Task: estimate the RPBE result for a C dangling bond (backed by three Si, a C adatom over a second-layer C) near the interface of SiO2 on the polar faces of 4H-SiC (model 2) (0.5 Å into the amorphous SiO2 from interface 1, the Si face, (0001), of 4H-SiC against SiO2, total charge 0, reaction: C• + H2 → C-H + H) (remark: one path at one site in one model; the released atom ends up bonded, not free; the same calculation in HSE06 missed its lab check).
Answer: forward barrier 0.15 eV, reverse barrier 2.56 eV and reaction energy (final less initial state) -2.41 eV

Task: estimate the r2SCAN result for a Si dangling bond (backed by three Si, a centre of the Pb family) near the interface of SiO2 on Si0.75Ge0.25(110) coherently strained to Si (0.7 Å into the Si0.75Ge0.25 from interface 2, total charge 0, reaction: Si-H + H′2 → Si-H′ + HH′) (remark: one path at one site in one model; the same calculation in HSE06 missed its lab check).
Answer: forward barrier 2.40 eV, reverse barrier 2.40 eV and reaction energy (final less initial state) 0.00 eV

Q: What does HISS give for an N dangling bond (back-bonded to two Si) near the nitrided SiO2/Si(110) interface (0.3 Å into the amorphous SiO2 from interface 2, total charge 0, reaction: N-H + H′2 → N-H′ + HH′) (remark: one path at one site in one model; the same calculation in HSE06 missed its lab check)?
A: The forward barrier is 3.38 eV, the reverse barrier is 3.38 eV and the reaction energy (final less initial state) is 0.00 eV.